[r2SCAN+rVV10] a-InGaZnO4 with OH coverage of 6.9 nm⁻², surface O atom (bonded to Ga and In, and to C of the adsorbate; 2.6 Å below the adsorbate-free surface's top heavy atom) beside intact adsorbed CO, coverage 0.86 per nm² (remark: one small patch, and a learned potential made the glass; the surface is metastable, as it has a lower form; at best metastable, as a reacted form is lower; a bond of the surface opens): interatomic distance between bonded O and Ga atoms = 1.91 Å, interatomic distance between bonded O and In atoms = 2.29 Å, O(surface)-C(adsorbate) bond distance = 1.36 Å